amorphous InGaZnO4 of low density (5.24 g/cm³), O atom (neighbours Ga at 1.85 Å (which has 4 O), Ga at 1.99 Å (5 O), In at 2.23 Å (6 O), In at 2.47 Å (5 O); 3.33 Å from the defect) at an O vacancy (charge +2; the missing O was bonded to 2 Ga and 1 Zn; nearest metals Zn at 2.3 Å, Ga at 2.5 Å, Ga at 2.7 Å, In at 3.3 Å and Ga at 3.8 Å), 1 eV broadening, energy scale calibrated to ZnO's measured peak by LAK with a full core hole on r²SCAN geometries (remark: not checked against measurements; a learned potential made the glass; includes a lasting rearrangement of the glass) -> O K-edge absorption intensity at the top of peak 1 of 5 (as a cross section) 0.88 Mb, O K-edge absorption cross section at the 2nd of 5 peaks 0.84 Mb, O K-edge XANES peak cross-section (peak 3 of 5) 0.83 Mb, σ_peak (O K-edge, peak 4 of 5) 0.66 Mb, σ_peak (O K-edge, peak 5 of 5) 0.71 Mb